r2SCAN+rVV10 gives BaPb2GeCl8 (P2/m) a hull distance of 87 meV/atom, a cohesive energy of 3.56 eV atom⁻¹, a density ρ of 4.49 g/cm3 and a ΔEf with SOC of -1.587 eV atom⁻¹.
r2SCAN gives K2PtIn2O6 (C2/m, no. 12) a hull distance of 0.0 meV/atom, a cohesive energy of 4.21 eV atom⁻¹, a density ρ of 5.98 g/cm3 and a ΔEf with SOC of -1.565 eV atom⁻¹.